Within MS2, PtIrNi2Al4 in Pmm2, orthorhombic (remark: doubtful: the k-mesh, or the interpolation on it, may be too coarse) is found to have a DOS within ~0.2 eV of E_F of 0.327 states/eV per atom.

Within WC, WMoSi2C4 in P3m1 (+1% uniaxial strain along [0001]) is found to have a DOS within ~0.2 eV of E_F of 0.404 states/eV per atom.

Within MS-PBEl, LaPtAs in I41md, tetragonal is found to have a DOS within ~0.2 eV of E_F of 0.453 states/eV per atom.

AuPbAs in P3m1, trigonal (lattice parameters set to AuSnAs values) was studied in TM, where its DOS within ~0.2 eV of E_F equals 0.449 states/eV per atom and its ⟨v_F⟩ equals 9.954 10⁵ m/s.